PBEsol run on rhombohedral LaPPbSe (R3m) finished: direction-averaged hole mass m_h (harmonic mean) = 0.239 m0, shear modulus (VRH average) = 30.36 GPa, Hill-averaged Young's modulus = 76.93 GPa, C11 = 97.93 GPa, C12 = 29.29 GPa
PBEsol run on MgHfTiO5 (Cmc21), +2.4% biaxial strain in the (001) plane, other dimensions held finished: direction-averaged hole mass m_h (harmonic mean) = 1.024 m0, elastic strain energy = 16.75 meV per atom, average in-plane stress (tensile positive) = 8.989 GPa